{"compound": "monoclinic AlVO3", "space_group": "No. 11", "method": "r²SCAN+U and HSE06", "ε(0)": 8.3}
{"compound": "rhombohedral Sr3YIrO6", "space_group": "No. 167", "method": "r2SCAN meta-GGA", "ε(0)": 13.4}
{"compound": "CdCl2-type MgCl2", "method": "r²SCAN and r²SCAN+rVV10", "ε(0)": 5.2}
{"compound": "orthorhombic SrYCuTe2Se", "space_group": "No. 63", "method": "r²SCAN and r²SCAN+rVV10", "ε(0)": 15.2}
{"compound": "Sr3PN", "space_group": "Pm-3m", "method": "r²SCAN and r²SCAN+rVV10", "ε(0)": 73.5}
{"compound": "tetragonal ZrP2S6", "space_group": "No. 84", "method": "r2SCAN meta-GGA", "ε(0)": 8.8}
{"compound": "monoclinic BaTi2F10", "space_group": "No. 15", "method": "r2SCAN meta-GGA", "ε(0)": 10.5}
{"compound": "hexagonal ordered W0.5Mo0.5Se2", "space_group": "No. 187", "method": "r²SCAN and r²SCAN+rVV10", "ε(0)": 12.6}
{"compound": "monoclinic AgInAl4Te8", "space_group": "No. 5", "method": "r²SCAN and r²SCAN+rVV10", "ε(0)": 10.2}
{"compound": "monoclinic ZrTeSe4", "space_group": "No. 10", "method": "r²SCAN and r²SCAN+rVV10", "ε(0)": 60.0}
{"compound": "MgTi2O5", "space_group": "C2/c", "method": "r2SCAN meta-GGA", "ε(0)": 33.5, "observed": "MgTi2O5 (pseudobrookite type, Cmcm): static permittivity = 16 (ceramic, 293 K, at 1 MHz)"}
{"compound": "monoclinic K2MnF5·H2O", "space_group": "No. 11", "method": "r²SCAN+U and HSE06", "ε(0)": 5.9}
{"compound": "monoclinic KCe(SO4)2·H2O", "space_group": "No. 14", "method": "r²SCAN+U and HSE06", "ε(0)": 8.1}
{"compound": "triclinic GdVO3", "space_group": "No. 2", "method": "r²SCAN+U and HSE06", "ε(0)": 17.3}
{"compound": "cubic Ca6SnO8", "space_group": "No. 225", "method": "r2SCAN meta-GGA", "ε(0)": 11.1}
{"compound": "CaV3O8", "space_group": "C2/m", "method": "PBEsol+U", "ε(0)": 19.0}
{"compound": "AgAlSiSe4", "space_group": "I-4", "method": "r²SCAN and r²SCAN+rVV10", "ε(0)": 8.2}
{"compound": "anticotunnite Na2S", "method": "r2SCAN meta-GGA", "ε(0)": 9.8, "observed": "Na2S (Fm-3m): static permittivity = 5"}
{"compound": "cubic Na3SbO3", "space_group": "No. 217", "method": "r2SCAN meta-GGA", "ε(0)": 6.5}
{"compound": "orthorhombic Ga3PSe3", "space_group": "No. 31", "method": "r2SCAN meta-GGA", "ε(0)": 10.6}
{"compound": "orthorhombic C3HO6Tb", "space_group": "No. 62", "method": "r²SCAN and r²SCAN+rVV10", "remark": "has imaginary modes", "ε(0)": 6.5}
{"compound": "Bi3TaO7", "space_group": "P-1", "method": "r2SCAN meta-GGA", "ε(0)": 89.2}
{"compound": "orthorhombic YWN3", "space_group": "No. 40", "method": "r2SCAN meta-GGA", "ε(0)": 20.5}
{"compound": "orthorhombic KGd2CuSe4", "space_group": "No. 63", "method": "r²SCAN+rVV10 and PBEsol", "ε(0)": 16.0}